LaVGe3(30-31) slab in No. 194
functional: PBEsol
surface energy: 1.35 J/m²

LuFe6Sn6(10-11) slab in No. 191
functional: r2SCAN
surface energy: 1.05 J/m²